Compound & Space group & Method & θ_D^el [K] \\
\hline
Mn2Te3 & #193 & DFT (PBEsol) & 249.2 \\
Fe2Ga8AlIn & I4/m & PET-OMat-S (machine-learned potential) & 293.3 \\